DFT results

ordered Sr0.5Ca0.5Te2 in P4/nbm, tetragonal; PET-MAD-S 1.6 (machine-learned potential); elastic constant C44: 20.39 GPa; highest zone-centre vibration of the computed cell: 186.4 cm⁻¹; Poisson's ratio (Hill average): 0.264; longitudinal speed of sound in a polycrystal: 3.456 km/s; transverse speed of sound in a polycrystal: 1.956 km/s; elastic Debye temperature: 201.6 K
FeCo4Ni4 in I4/mmm, tetragonal; PET-OMat-S (machine-learned potential); elastic constant C44: 129.6 GPa; Poisson's ratio (Hill average): 0.295; longitudinal speed of sound in a polycrystal: 5.769 km/s; transverse speed of sound in a polycrystal: 3.111 km/s; elastic Debye temperature: 466.5 K